MnPdAl2 (P4/mmm) | DFT-PBEsol | density of states within about 0.2 eV of the Fermi level 0.441 states/eV per atom | mean Fermi velocity 4.443 10⁵ m/s | spin polarisation near the Fermi level -43.70 % | largest spin moment on one atom 2.019 μB
Ti2MoSb (P4/mmm), (110) facet, t_film = 4.8 Å | optB88-vdW | density of states within about 0.2 eV of the Fermi level 1.116 states/eV per atom
Zr3TiTe8 (R-3m), two-dimensional (2D) nanosheet, layer number N = 1 | HSE06+D3(BJ) (remark: doubtful) | density of states within about 0.2 eV of the Fermi level 0.145 states/eV per atom
LaScPt2Ge2 (P-3m1), (11-20) facet, t_film = 8.7 Å | DFT-PBEsol | density of states within about 0.2 eV of the Fermi level 0.572 states/eV per atom
Th2Al2C3 (Pnnm), (010) surface, 11.5 Å film | optPBE-vdW | density of states within about 0.2 eV of the Fermi level 0.254 states/eV per atom
CaAu2In2, (100) thin film, with a thickness of about 9 Å, orientation given in the ordered crystal's own axes | DFT-r2SCAN | density of states within about 0.2 eV of the Fermi level 0.541 states/eV per atom
Fe6Ga2Al (C2/m), (100) facet, t_film = 5.9 Å | DFT-HSE06 | density of states within about 0.2 eV of the Fermi level 0.251 states/eV per atom | spin polarisation near the Fermi level -12.27 % | largest spin moment on one atom 3.287 μB
Zr2RhNi6 (C2/m), (001) surface, 18.0 Å film | DFT (LDA) | density of states within about 0.2 eV of the Fermi level 1.128 states/eV per atom
Fe7Ni2 (P-3m1), (0001) facet, t_film = 7.3 Å | DFT-PBEsol | density of states within about 0.2 eV of the Fermi level 1.336 states/eV per atom | spin polarisation near the Fermi level -51.99 % | largest spin moment on one atom 2.790 μB
Sc3VRu4 (P4/mmm), (110) facet, t_film = 6.6 Å | DFT-PBEsol | density of states within about 0.2 eV of the Fermi level 0.995 states/eV per atom
Au3In (Pmmn), (001) facet, t_film = 20.5 Å | vdW-DF-cx | density of states within about 0.2 eV of the Fermi level 0.304 states/eV per atom
Ir3InAl2 (P4/mmm) | r2SCAN+rVV10 | density of states within about 0.2 eV of the Fermi level 0.275 states/eV per atom